Calculated properties

At the DFT (PBEsol) level, tetragonal ordered In0.25Ga0.75Sb in No. 115 shows a shear modulus (Hill average) of 25.84 GPa, a Young's modulus (Hill average) of 65.83 GPa, an elastic constant C11 of 85.83 GPa, an elastic constant C12 of 23.38 GPa, an elastic constant C13 of 36.23 GPa and an elastic constant C33 of 73.54 GPa.